First-principles data

compound  symmetry  method  lowest optical phonon at the zone centre (negative if imaginary) [cm⁻¹]
Au<sub>2</sub>ZnGeTe<sub>2</sub>Se<sub>2</sub>  P1  PBEsol  31.63